lanthanum aluminum germanide (I41md, No. 109) | PET-OMAD-S (machine-learned potential) | E_f: -0.65 eV/atom
BaSrI4 (R-3m, No. 166) | rev-vdW-DF2 | E_f: -2.08 eV/atom
CaScCu2Si2 (P-3m1, No. 164) | LDA | E_f: -0.60 eV/atom
KBiSe2 (R3m) | r2SCAN | E_f: -0.90 eV/atom
Hg2SSe (P-4m2, No. 115) | vdW-DF2 | E_f: -0.23 eV/atom
Pt2CuAl (I4/mmm) | LDA | E_f: -0.72 eV/atom
Mo2CuB2 (Immm) | optPBE-vdW (remark: doubtful: it includes the strain energy of another functional's geometry) | E_f: -0.22 eV/atom
AgSc2In (P4/mmm, No. 123) | HSE06 (remark: doubtful: it includes the strain energy of another functional's geometry) | E_f: -0.42 eV/atom
ZnPbSn2P3Sb (P1, No. 1) | BEEF-vdW | E_f: 0.02 eV/atom
Mg4As2O (I4/mmm) | HSE06 | E_f: -1.26 eV/atom
Ti5NbC3 (P31m) | RPA@r2SCAN | E_f: -0.63 eV/atom
CrCu5 (P4/mmm, No. 123) | r2SCAN+rVV10 (remark: not the ground state; doubtful: it includes the strain energy of another functional's geometry) | E_f: 0.17 eV/atom
TiWSe2Te2 (P-6m2, No. 187) | r2SCAN (remark: doubtful: it includes the strain energy of another functional's geometry) | E_f: -0.56 eV/atom
Ag2ZnSiSTe3 (Cm, No. 8) | HSE06 | E_f: -0.32 eV/atom
Ru2PtNi (Cmmm) | HSE06 | E_f: 0.22 eV/atom
BaSr2In3Sn3H3 (R3) | PBEsol | E_f: -0.45 eV/atom
HgZn5S4Se2 (P3m1) | PBEsol | E_f: -0.66 eV/atom
MgPbSn4Se5S (Pm) | MACE-MPA-0 (machine-learned potential) | E_f: -0.57 eV/atom
MgYGaO4 (Imma) | PBEsol | E_f: -2.67 eV/atom
TaNbN2 (P-6, No. 174) | r2SCAN+SOC | E_f: -1.35 eV/atom
β-Y2NCl3 | PET-OMAD-S (machine-learned potential) | E_f: -2.24 eV/atom
Co2RhNi3Zn6 (Immm, No. 71) | SevenNet-l3i5 (machine-learned potential) | E_f: -0.21 eV/atom
Mg4TaNbN6 (C2, No. 5) | mBEEF | E_f: -1.21 eV/atom
AuAlTe2 (I-42d, No. 122) | rev-vdW-DF2 | E_f: -0.30 eV/atom